Computed values

According to r2SCAN + one-dimensional multiphonon theory with HSE06 coupling, Sn on Hf's site next to interstitial H in monoclinic HfO2 [P21/c] (net spin 1 μB at charge 0 and 0 μB at charge -1, in a metastable form at charge 0) (remark: one charge is never the lowest (negative U); it has rearranged away from the named sites; such values missed their lab check badly, and real capture can be far faster) has a direct nonradiative multiphonon electron capture cross section at T = 300 K, initial charge state 0 of 2e-16 cm².